[r²SCAN+rVV10] monoclinic BaSnS₃ (C2/c): electron effective mass = 0.96 m_e
[r2SCAN] Rb2Sr2IrO6 (C2/m): electron effective mass = 6.50 m_e
[r2SCAN] Na4PtSc3O8 (C2/m): electron effective mass = 2.70 m_e
[r²SCAN+rVV10] RbPbRhCl6 (P312): electron effective mass = 4.50 m_e
[r²SCAN+rVV10] C15H13BrN2O (P21): electron effective mass = 7.60 m_e
[r²SCAN+rVV10] monoclinic BGSe (Pc): electron effective mass = 0.24 m_e
[r2SCAN] rhombohedral Li₈NpSe₆ (R3̄): electron effective mass = 9.70 m_e
[r²SCAN+U+rVV10] hexagonal Cs₂CrCl₆ (P6₃mc): electron effective mass = 10.00 m_e
[r²SCAN+rVV10] tetragonal Cd₂SiS₄ (I4̄2m): electron effective mass = 0.27 m_e
[r²SCAN+rVV10] orthorhombic C₇H₈N₄ (P2₁2₁2): electron effective mass = 1.90 m_e
[r²SCAN+U] triclinic Mn₅Fe₄O₁₂ (P1̄): electron effective mass = 6.00 m_e
[r²SCAN+U] triclinic NiAlW₂O₈ (P1): electron effective mass = 10.00 m_e
[r²SCAN+rVV10] orthorhombic RbGdMnTe₃ (Cmcm): electron effective mass = 4.00 m_e
[r2SCAN] orthorhombic TlSrVO₄ (P2₁2₁2₁): electron effective mass = 3.90 m_e
[r2SCAN] monoclinic KScH₂As₂O₈ (C2/c): electron effective mass = 0.60 m_e
[r2SCAN] Ba2DyNpO6 (C2/m): electron effective mass = 16.00 m_e